DFT results

Formula	Space group	System	Theory	Result
orthorhombic W₂MoO₉	No. 65	[001], [010] shear strain component = +0.75%	PBEsol	strain energy 0.152 meV per atom; shearing stress 0.431 GPa
tetragonal Ba₂TiSnO₆	No. 123	(100) biaxial strain, ε = -0.8%	PET-MAD-S 1.6 (machine-learned potential)	strain energy 1.875 meV per atom; avg. in-plane stress (+ = tension) -2.828 GPa
wurtzite Si₀.₅Ge₀.₅	No. 186	[11-20] axis strained uniaxially by +1.2%	BLYP	strain energy 1.334 meV per atom; uniaxial stress σ (positive in tension) 1.556 GPa
orthorhombic CoNiGeSi	No. 26	uniaxial ε_[100] = +3%, ε⊥ = 0	PET-MAD-S 1.6 (machine-learned potential)	strain energy 6.371 meV per atom; uniaxial stress σ (positive in tension) 5.400 GPa